Simulation summary

tetragonal Ac<sub>3</sub>Cu<sub>4</sub>Si<sub>4</sub> [I4/mmm] by r2SCAN meta-GGA => magnetic moment per atom 0.00 μB per atom